{"formula": "O_N defect near the Al₂O₃-on-GaN(0001) interface", "case": "interface 2 (Al₂O₃ on N-polar GaN(0001̄)), 6.2 Å into the GaN", "xc": "DFT-r2SCAN", "remark": "one site in one model; shallow levels aren't counted", "stable charge across the gap of GaN [e]": 1}
{"formula": "O_N near the Si₃N₄/GaN polar-face interfaces", "case": "interface 2 (Si₃N₄ on N-polar GaN(0001̄)), 6.0 Å into the GaN", "xc": "DFT-r2SCAN", "remark": "one site in one model; shallow levels aren't counted", "stable charge across the gap of GaN [e]": 1}